Ga2O3 in the amorphous phase, O atom (neighbours Ga at 1.86 Å (which has 5 O), Ga at 1.88 Å (4 O), Ga at 2.01 Å (4 O); 2.1 Å from the defect) at an O vacancy (charge +2; the missing O was bonded to 3 Ga; nearest metals Ga at 1.9 Å, Ga at 2.2 Å, Ga at 2.9 Å, Ga at 3.0 Å and Ga at 3.2 Å), 1 eV broadening, energy scale calibrated to ZnO's measured peak; r²SCAN with a full core hole (remark: such values missed their lab check; a learned potential made the glass; includes a lasting rearrangement of the glass); energy position of peak 5 of 5 in the O K-edge X-ray absorption near-edge structure 542.8 eV